Calculated properties

Formula; Case; Functional; Remark; Initial-state In 1s core-level binding energy shift relative to the In average in the defect-free film [eV]; In 1s BE shift (initial state only, same atom, defective minus pristine) [eV]
amorphous In-Zn oxide (In:Zn = 1:3); "In atom (bonded to 6 O; 3.99 Å from the defect) at an O vacancy holding one H (charge +1; as H on metal; the missing O was bonded to 1 In and 3 Zn; nearest metals Zn at 2.0 Å, Zn at 2.0 Å, In at 2.4 Å, Zn at 2.4 Å and Zn at 3.2 Å)"; r2SCAN; "not checked against measurements; a learned potential made the glass; without the cell's charged background, about 0.2 eV higher per unit of positive charge; with the core hole its sign may differ"; -0.16; -0.02